compound	space group	system	functional	remark	result
SiCl3N(CH3)2 adsorbed on Ni-terminated δ-Ni2Si(100) (axes b < a < c)	-	-	detailed balance with unit sticking on r2SCAN+rVV10//rev-vdW-DF2	the same calculation in rev-vdW-DF2 missed its lab check on binding energies	common logarithm of the desorption rate coefficient k_des in s⁻¹ at 200 °C 1.5; common logarithm of the desorption rate coefficient k_des in s⁻¹ at 300 °C 4.4; common logarithm of the desorption rate coefficient k_des in s⁻¹ at 400 °C 6.5
gaseous norbornadiene	-	name: bicyclo[2.2.1]hepta-2,5-diene	r2SCAN-D4//ωB97X-D3(BJ)	-	adiabatic ionization energy 7.92 eV
bare (010) surface of NiSi (space group Pnma, b < a and b < c)	-	surface Si atom (bonded to 4 Ni and Si, and to Cl and Mo of the adsorbate; 0.2 Å above the adsorbate-free surface's top heavy atom) beside intact adsorbed MoOCl4, adsorbed at an areal density of 0.89/nm²	r2SCAN ΔSCF on r2SCAN+rVV10 geometries	its lab check passed, but had no case like this; the thin slab distorts; the surface is metastable, as it has a lower form; at best metastable, as a reacted form is lower	Si 2p3/2 core-level binding energy relative to E_F (calibrated against one experimental peak) 99.81 eV; ΔE_B(Si 2p3/2) relative to the substrate line 0.24 eV; initial-state component of the Si 2p3/2 binding energy shift with respect to the substrate line 0.21 eV; core-hole screening contribution to the Si 2p3/2 BE shift relative to the substrate signal 0.03 eV
Ge	Fd-3m	B_Ge at the (111) extrinsic stacking fault, charge state -1, relative to its bulk site	PBEsol on rescaled r2SCAN geometries (VASP)	not checked against measurements	E_seg (cubic stacking, 1.2 Å from the fault midplane) 0.021 eV; relative energy of the site with local hexagonal stacking at a distance of 2.0 Å from the middle of the fault 0.066 eV; E_seg (cubic stacking, 5.3 Å from the fault midplane) 0.017 eV
4H-CSi	-	complex of antisite C on the Si sublattice and the H interstitial, at a cubic (k) Si lattice site, total spin moment 1 μB in the 0 charge state and 0 μB in the -1 charge state	DD-r2SCAN + one-dimensional multiphonon theory with HSE06 coupling	other routes probably dominate; depends on where the coupling is taken; such values missed their lab check badly, and real capture can be far faster	direct NMP hole capture cross section, 300 K, charge state -1 4.3e-23 cm²
clean (111) facet of Cu	-	reaction C4H9S* + NH3 → BuSH + NH2* at a full inhibitor layer of butanethiol (bound by BuSH → C4H9S* + ½ H2; 6.1 per nm²), 1.48 nm² of surface per supercell	rev-vdW-DF2//r2SCAN+rVV10	r2SCAN+rVV10 missed its lab check on layers' densities and losses; a higher saddle may lie on the way; other bonds change too	largest step barrier relative to a minimum on the path 1.09 eV
amorphous Ga-Zn oxide (Ga:Zn = 2:1)	-	O atom (bonded to 2 Ga and 1 Zn at 1.83 to 1.93 Å), defect-free, quenched sample 1	r2SCAN meta-GGA	such values missed their lab check; a learned potential made the glass	C_Q (e²qQ/h) of ¹⁷O 4.81 MHz; quadrupolar asymmetry 0.35
antipolar orthorhombic (Pbca) ZrO2 with Ge on 6.25% of the cation sites	-	clamped to the polar phase's (111) plane at -2% biaxial strain, in its own lowest orientation, one quasi-random Zr30Ge2O64 cell	r2SCAN+rVV10	-	effective coordination number around Ge 5.8; mean Ge bond length 1.938 angstrom; effective coordination number around Zr 6.8; mean Zr bond length 2.136 angstrom; effective coordination number around O 3.3; mean O bond length 2.118 angstrom
amorphous multicomponent oxide with In, Ga and Zn cations in a mole ratio of 10:1:1	-	In atom (bonded to 5 O at 2.00 to 2.17 Å), quenched sample no. 1, free of defects	r2SCAN meta-GGA	such values missed their lab check, which had only other elements; a learned potential made the glass; the sign means little, as η is near 1	¹¹⁵In quadrupolar coupling constant C_Q -197 MHz; quadrupolar asymmetry 0.93
alpha-Co	-	substitutional Cr	DFT (PBEsol)	-	on-site magnetic moment of the solute -1.8 μ_B; defect-induced magnetic moment change ΔM -6.0 μ_B
amorphous multicomponent oxide with In, Ga and Zn cations in a mole ratio of 3:2:1	-	O atom (bonded to 1 In, 2 Ga and 1 Zn; 2.90 Å from the defect) at an O vacancy (charge +2; the missing O was bonded to 2 In, 1 Ga and 1 Zn; nearest metals Zn at 2.5 Å, In at 2.8 Å, Ga at 2.8 Å, In at 3.3 Å and In at 3.5 Å)	HSE06 on r2SCAN geometries	such values missed their lab check; a learned potential made the glass; includes a lasting rearrangement of the glass	C_Q (e²qQ/h) of ¹⁷O 1.01 MHz
Se–F bond in gas-phase SeF	-	-	CCSD(T)//ωB97X-D3(BJ)	not checked against measurements	bond dissociation energy at 0 K 3.36 eV
TiCl4 on the bare (111) surface of bixbyite Y2O3	-	associative (non-dissociative) adsorption at 0.52 nm⁻²	RPA@PBEsol//r2SCAN+rVV10	not checked against measurements; at best metastable, as a reacted form is lower in r2SCAN+rVV10	adsorption energy (negative if bound) -3.46 eV
a free-standing (101) film of 4 cation layers cut from polar orthorhombic (Pca21) Hf0.5Zr0.5O2	-	polar axis c, Hf and Zr in alternate planes, with 3 H2O taken up on each face and 1 × (H⁺ taken off on the positive face and H⁺ added on the negative face) per 37 Å² cell	r2SCAN on r2SCAN+rVV10 geometries	not checked against measurements; sensitive to the arrangement of H	vacuum level (VL) offset of the +P face with respect to the −P face 1.13 eV
hydroxylated α-quartz SiO2(0001) (9.7 geminal silanols/nm²)	-	etch step (*O)2SiF2 + CH3F(g) → (*O)SiF3 + *OCH3 (CH3F breaking the Si-O back bond), simulation box with 1.44 nm² in-plane area	transition-state theory on rev-vdW-DF2//r2SCAN+rVV10	r2SCAN+rVV10 missed its lab check on barriers	common logarithm of the rate in s⁻¹ per empty site for crossing the barrier from the gas at 1 Torr and 25 °C -45.0; common logarithm of the rate in s⁻¹ per empty site for crossing the barrier from the gas at 1 Torr and 250 °C -25.2; common logarithm of the rate in s⁻¹ per empty site for crossing the barrier from the gas at 1 Torr and 600 °C -14.4; log base 10 of the per-second reaction rate constant of the adsorbed species at 25 °C -41.6; log base 10 of the per-second reaction rate constant of the adsorbed species at 250 °C -19.3; log base 10 of the per-second reaction rate constant of the adsorbed species at 600 °C -7.3
amorphous HfO2 with 6.7 OH per nm²	-	reaction O-[C4H12NSi]* + HfCp2Me2 → O-Hf(C5H5)2Me* + [C4H12NSi]Me (HfCp2Me2 = bis(cyclopentadienyl)dimethylhafnium) at a full inhibitor layer of bis(dimethylamino)dimethylsilane (bound by SiMe2(NMe2)2 + H* → SiC4H12N* + C2H7N; 1.7 per nm²), less one molecule per cell,, 1.19 nm² cell	ωB97M-V//r2SCAN+rVV10	not checked against measurements; an unconfirmed saddle; one patch of a glass that a learned potential made; other bonds change too	E_TS − E(separated reactants) 1.47 eV; activation barrier from the adsorbed state 2.77 eV